DFT results

Q: What does r2SCAN meta-GGA give for Si solute in WC (P-6m2) (chemical potentials bounded by the elemental phases or spontaneous vacancy formation, competing compounds not considered) (remark: not checked against measurements)?
A: The activation energy for interstitial diffusion at equilibrium under W-rich conditions, referenced to the most stable site is 5.30 eV and the activation energy for interstitial diffusion at equilibrium under C-rich conditions, referenced to the most stable site is 4.84 eV.

Task: estimate the r2SCAN meta-GGA result for a pair of substitutional Al and Ru atoms on the Cu sublattice of Cu (Fm-3m) (108 atoms in the defect-free supercell).
Answer: distance between the aluminum and ruthenium atoms in the most energetically favorable arrangement found 2.52 Å

Q: What does HSE06 hybrid DFT give for C in an interstitial position (C_i) in β-Si3N4 (charge -1, spin 1/2, about Cs symmetry, nucleus: N with 3 Si at 1.73 to 1.74 Å, 3.47 Å from the atom with the most spin, mean of 2 alike)?
A: The ¹⁴N principal hyperfine coupling constant (smallest in magnitude) is 2.19 MHz, the ¹⁴N principal hyperfine coupling constant (middle by magnitude) is 2.36 MHz, the largest-magnitude principal component of the nitrogen-14 hyperfine interaction is 3.20 MHz and the core-polarization contribution to the ¹⁴N isotropic hyperfine coupling constant is -0.22 MHz.

Task: estimate the r2SCAN+rVV10 result for Br-covered Ir(111) at a coverage of 1.3 Br atoms/nm², starting from the clean surface (surface unit cell of 0.76 nm²).
Answer: pre-modification mean Bader charge of surface Ir that becomes bonded to 1 added Br -0.07 e, mean net atomic charge (Bader) after modification, surface Ir with 1 added Br neighbours 0.01 e, mean d(Ir–Ir) of intact back bonds, pre-modification, surface Ir receiving 1 added Br 2.699 Å and mean bond distance from surface Ir carrying 1 added Br to its back-bonded Ir neighbors, intact bonds, after modification 2.722 Å

Q: What does B2GP-PLYP-D3(BJ)//ωB97X-D3(BJ) give for gaseous MoCl5(AsH3) (name: (arsine)pentachloromolybdenum) (remark: not checked against measurements)?
A: The first vertical ionization energy is 8.36 eV, the IE_ad (cation made up of loosely associated fragments) is 8.41 eV, the EA_vert is 3.33 eV, the electron affinity (adiabatic) is 3.75 eV and the vertical detachment energy of the anion is 3.89 eV.

Q: What does ωB97M-V//ωB97X-D3(BJ) give for the gas-phase dissociation Sn(O)Me⁺ (rearranged) → SnO⁺ + CH3 (remark: not checked against measurements)?
A: The fragmentation energy at 0 K is 4.81 eV.

Task: estimate the LAK on r2SCAN geometries result for an H atom (neighbours Ga at 1.61 Å (which has 3 O), In at 2.02 Å (5 O); nearest O at 2.67 and 2.73 Å) at an O vacancy holding one H (charge +1; as H on metal; the missing O was bonded to 1 In, 2 Ga and 1 Zn; nearest metals Ga at 1.8 Å, In at 2.0 Å, Ga at 2.5 Å, Zn at 2.6 Å and Ga at 3.7 Å) in amorphous In-Ga-Zn oxide (In:Ga:Zn = 1:2:1) (remark: such values missed their lab check, which had only other elements; a learned potential made the glass).
Answer: C_Q(²H) 0.081 MHz and electric field gradient asymmetry parameter 0.12

Q: What does CCSD(T)//ωB97X-D3(BJ) give for the dissociative attachment process e + MoCl2(CO) → Cl + MoCl(CO)⁻ in the gas phase (remark: not checked against measurements; a ground state's spin is unsure)?
A: The E_th (thermochemical, 0 K) is 2.01 eV.

Task: estimate the transition-state theory on HSE06-D3(BJ)//r2SCAN+rVV10 result for the reaction C4H12NOSi* + H2 → C4H13NOSi + H* at a full inhibitor layer of bis(dimethylamino)dimethylsilane (bound by SiMe2(NMe2)2 + H* → SiC4H12N* + C2H7N; 2.3 per nm²) on hydroxylated monoclinic ZrO2 (-111) surface with a bridging OH density of 4.5 nm⁻² (lateral cell area 1.33 nm², under 10 Pa of gas) (remark: r2SCAN+rVV10 missed its lab check on layers' densities and losses; other bonds change too; with estimated vibrations).
Answer: Arrhenius-form activation energy for release of the gaseous product from the surface at 250 °C 1.31 eV and log10(k_des/s⁻¹) of the gaseous product at 250 °C 8.6

Q: What does HSE06+rVV10 on r2SCAN+rVV10 geometries give for one strontium atom on free-standing monolayer 1H-MoS2 with one molybdenum vacancy (remark: the same calculation in r2SCAN+rVV10 missed its lab check)?
A: The binding strength at the deepest site, measured from the isolated atom (positive if bound) is 5.58 eV, the transition-state energy for penetration relative to the free atom is -4.70 eV, the lowest-energy-site energy with respect to an adatom on the pristine monolayer is -3.94 eV and the saddle-point energy for permeation through the sheet, relative to an adatom on the pristine sheet is -3.06 eV.

Q: What does HSE06 on r2SCAN geometries give for a Zn atom (bonded to 4 O; 2.57 Å from the defect) at interstitial H (charge +1; as a hydroxyl; nearest metals Zn at 2.5 Å, Zn at 2.6 Å, Zn at 2.6 Å, In at 2.7 Å and In at 3.2 Å) in low-density a-InGaZnO4 (ρ = 5.24 g/cm³) (remark: such values missed their lab check; a learned potential made the glass; includes a lasting rearrangement of the glass)?
A: The C_Q(⁶⁷Zn) is -23.1 MHz.

Q: What does DFT (PBEsol) give for the band of the bend of CH bonded to two C (mixed with the skeletal bend at C bonded to two C and Si; the 6th highest in wavenumber of 7 such; one mode per cell) at the reacting site after the step O-H* + SiPh(OMe)3 → O-SiPh(OMe)2* + MeOH on (101) surface of α-cristobalite SiO2 with 4.9 Q³ silanols/nm² (1.6 nm² supercell) (remark: not checked against measurements; the product may have lower forms)?
A: The surface-normal component of the infrared intensity per cell is 0.3 km/mol.

Task: estimate the a mean-field microkinetic model on RPBE//rev-vdW-DF2 (worse than guessing on published processes) result for thermally activated (plasma-free) ALD of NiSi on NiSi(111) exposing both Ni and Si, half-cycles in the order Ni(CH2CHCH2)2, SiH4 (doses: 10 Pa for 2 s then 100 Pa for 10 s, with 5 s purges) (remark: this model missed its lab check; growth from the precursor alone may be false; the model has no sink for the precursor's carbon, so any that stays limits growth; unlimited, CVD-like growth from an endless supply of gas, with solid C favoured; the precursor alone deposits more if its residues can form a compound).
Answer: net areal density of Ni atoms added per cycle at 400 °C 1.7 atoms/nm² and net areal density of Si atoms added per cycle at 400 °C 1.7 atoms/nm²

Task: estimate the scalar-relativistic CCSD(T) result for a pair of neutral F and Pb atoms in vacuum (lowest state found, impact parameter b = 0, vs. E_cm) (remark: not checked against measurements; lacks spin-orbit coupling, which matters here).
Answer: internuclear separation at closest approach for E = 1 eV 1.549 Å, internuclear separation at closest approach for E = 3 eV 1.499 Å, internuclear separation at closest approach for E = 10 eV 1.383 Å, internuclear separation at closest approach for E = 30 eV 1.216 Å and internuclear separation at closest approach for E = 100 eV 0.978 Å

Task: estimate the LAK on r2SCAN geometries result for an H atom (neighbours In at 1.91 Å (which has 5 O), In at 2.13 Å (5 O), In at 2.44 Å (5 O); nearest O at 2.61 and 2.68 Å) at an O vacancy holding one H (charge +1; as H on metal; the missing O was bonded to 4 In; nearest metals In at 2.2 Å, In at 2.3 Å, In at 2.4 Å, In at 2.5 Å and In at 3.7 Å) in amorphous In-Ga-O with In:Ga = 1:1 (remark: such values missed their lab check, which had only other elements; a learned potential made the glass).
Answer: C_Q(²H) 0.046 MHz and electric field gradient asymmetry parameter 0.36

Q: What does DFT (PBEsol) give for Al on Si's site in a stack of amorphous SiO2 between Ru(0001) electrodes with 1.1 more O per nm² (at interface 1, 2.6 Å from the electrode's outer plane, bonded to 4 O, 10.5×10¹³ per cm²) (remark: one site in one model; not checked against measurements)?
A: The formation energy at the electrode's Fermi level (against fcc Al and Si) is -0.35 eV.

Task: estimate the r2SCAN+rVV10 result for a shorted PbTiO3-based FeCAP (P4mm phase, (001) orientation) with Pt(001) electrodes (17 cation planes thick, ending in TiO2, fcc Pt strained to fit the film, abrupt single-domain model, with Zr in place of all the outermost cations at its top interface, polarized away from the top interface, planes counted from the interface that the polarization points away from) (remark: not checked against measurements).
Answer: polar cation–anion offset (out of plane, cation plane no. 7) 0.35 Å, polar cation–anion offset (out of plane, cation plane no. 8) 0.48 Å, polar cation–anion offset (out of plane, cation plane no. 9) 0.35 Å, polar cation–anion offset (out of plane, cation plane no. 10) 0.48 Å, polar cation–anion offset (out of plane, cation plane no. 11) 0.35 Å and polar cation–anion offset (out of plane, cation plane no. 12) 0.48 Å

Task: estimate the B3LYP-D4/C-PCM result for the fourth intermediate in the aqueous cleavage of the Ge-O bond of GeF3-OGe(OH)3 (a cluster model of GeO2) by H2O2 (keeping its O-O bond) (3 further explicit waters, etchant at 1 mol/L, associative path; at this point: adduct).
Answer: Ge–O_LG distance (LG: leaving group) 1.985 Å

Task: estimate the rev-vdW-DF2//r2SCAN+rVV10 result for HfCl4 adsorbed on TiN(111) + 1 ML O (next-layer N sites) + 1/3 ML H (on O) (0.93 nm² surface unit cell) (remark: not checked against measurements; includes a surface proton's move).
Answer: energy change on adsorption of the intact molecule (negative if bound) -1.13 eV

Q: What does HSE06 hybrid DFT give for the C-H pair (C_O–H_i) in HfZrO4 (Pc) (ordered alloy, lowest-energy configuration for each charge state) (remark: not checked against measurements)?
A: The V_rel (q = -3, E_F = VBM) is 11.5 Å^3, the ΔV_rel (q = -3, E_F = E_C) is 6.2 Å^3, the linear strain dependence of the formation energy under in-plane biaxial tension on (001), defect charge -3, Fermi level pinned at the valence band edge is -137 meV/% and the strain coefficient of the formation energy for uniaxial stress along [100], tension positive, charge state q = -3, E_F = VBM is 37 meV/%.

Q: What does HSE06 hybrid DFT give for a substitutional Si impurity at the Ca site (SiCa) in CaF2 (Fm-3m) (chemical potentials referenced to the elemental phases) (remark: not checked against measurements)?
A: The formation energy with the Fermi level at midgap is 4.09 eV, the q minimizing the formation energy E_f(q) at E_F = E_g/2 above the VBM is 2 e, the defect formation energy ΔH_D,q (q = +2, E_F = E_V) is -5.35 eV, the defect formation energy ΔH_D,q (q = 0, E_F = E_V) is 7.30 eV and the defect formation energy ΔH_D,q (q = -1, E_F = E_V) is 15.19 eV.

Task: estimate the scalar-relativistic ωB97M-V result for a pair of neutral Bi atoms in vacuum (lowest-energy state found, with respect to the isolated atoms) (remark: not checked against measurements).
Answer: two-body interaction energy at 0.45 Å separation 8765.0 eV, two-body interaction energy at 0.5 Å separation 6185.6 eV, two-body interaction energy at 0.6 Å separation 3353.4 eV, two-body interaction energy at 0.7 Å separation 1952.2 eV, two-body interaction energy at 0.8 Å separation 1184.1 eV and two-body interaction energy at 0.9 Å separation 739.4 eV

Task: estimate the HSE06+rVV10 on r2SCAN+rVV10 geometries result for Pt single atom + V_Se(top) in free-standing 1H-MoSe2 monolayer (remark: not checked against measurements).
Answer: penetration barrier from above, relative to the landing site 4.24 eV and out-of-plane diffusion barrier across the sheet from the bottom side, from the landing site 1.19 eV

Q: What does r2SCAN+rVV10//rev-vdW-DF2 give for Rh(CH2CHCH2)2 adsorbed on CO-precovered Rh(111) with 5.7 CO per nm² (1.57 nm² surface supercell) (remark: the same calculation in rev-vdW-DF2 missed its lab check on clean surfaces; the slab's lower magnetic state isn't used)?
A: The E_form (ref. Rh(s), CH4(g), H2(g)) is 5.05 eV.

Task: estimate the HSE06 hybrid DFT result for Al in an interstitial position (Al_i) in rutile MgF2 (remark: this charge state isn't settled).
Answer: shortest Al–F separation, defect charge +3 1.73 Å and shortest Al–F separation, defect charge +1 1.81 Å

Q: What does r2SCAN meta-GGA give for Hg3Tl (Pm-3m) (DFT-r2SCAN optimised crystal structure)?
A: The resistivity–mean free path product, constant-λ approximation is 14.3 ×10⁻¹⁶ Ω m².

Q: What does r2SCAN ΔSCF on r2SCAN+rVV10 geometries give for a Cl atom (in Cl3Ti; bonded to Ti, and to 2 Hf of the surface) of reacted TiCl4 (split into Cl3Ti (on Hf and O) and Cl (on Hf)) on bare (001) surface of monoclinic HfO2 (at a coverage of 0.95/nm²) (remark: its lab check passed, but had no case like this; the surface is metastable, as it has a lower form; other products may be lower)?
A: The BE(Cl 2p3/2) relative to E_vac of the surface prior to adsorption (single-line experimental calibration) is 205.49 eV.

Q: What does DFT-LDA give for rutile-phase TiO2 containing 2 Zn and 4 Ta in place of Ti atoms per 12 formula units (lowest arrangement found, stress-free, space group Cmm2, the ideal rutile cell's axes a ≤ b, single domain at 0 K and fixed strain) (remark: the same calculation in r2SCAN+rVV10 missed its lab check; undoped rutile TiO2 comes out much too soft)?
A: The Tr(ε_static)/3 is 64.7, the a-axis static dielectric constant is 72.5, the zero-frequency dielectric constant for E ∥ b is 72.5 and the static relative permittivity along the c axis is 49.1.

Q: What does r2SCAN-D4//ωB97X-D3(BJ) give for the gas-phase dissociative electron attachment e⁻ + Ni(allyl)2 → Ni(allyl)⁻ + allyl (remark: not checked against measurements)?
A: The E_th (thermochemical, 0 K) is 2.85 eV.

Q: What does r2SCAN+rVV10 give for Si-doped wurtzite Al0.75Sc0.25N with Si on 6.25% of cation sites and charge-compensating vacancies on 2.08% of cation sites ((0001) film, equibiaxial strain -1%, one SQS realization, cell contents Al32Sc12Si3N48) (remark: this method missed its lab check)?
A: The high-frequency dielectric constant perpendicular to the c axis is 4.79 and the electronic contribution-only relative permittivity ε_∞,33, 3 ∥ c is 5.01.

Q: What does ωB97M-V//ωB97X-D3(BJ) give for the gas-phase dissociation GeMe3(OtBu)⁺ → GeMe3 + OtBu⁺ (rearranged) (remark: not checked against measurements)?
A: The fragmentation energy at 0 K is 1.27 eV.

Task: estimate the r2SCAN meta-GGA result for a Zn atom (bonded to 5 O; 3.98 Å from the defect) at an O vacancy holding one H (charge -1; as H on metal; the missing O was bonded to 3 In and 1 Ga; nearest metals Ga at 1.6 Å, In at 1.7 Å, In at 2.3 Å, In at 2.5 Å and Ga at 3.7 Å) in amorphous In-Ga-Zn-O (In:Ga:Zn = 3:2:1) (remark: such values missed their lab check; a learned potential made the glass; it may ionize in a larger cell; metals trap two of the electrons, and in HSE06 such forms are almost never as stable as charge +1).
Answer: C_Q(⁶⁷Zn) -23.9 MHz and electric field gradient asymmetry parameter 0.65